sodium lithium titanium nitride (NaLiTiN2) (C2/m)
functional: r²SCAN
shortest Ti–N bond length: 1.92 angstrom
shortest Li–N bond length: 1.97 angstrom
shortest Na–N bond length: 2.35 angstrom

Ni3PtGe4 (Pm)
functional: r²SCAN
shortest Ni–Ge bond length: 2.30 angstrom
shortest Pt–Ge bond length: 2.43 angstrom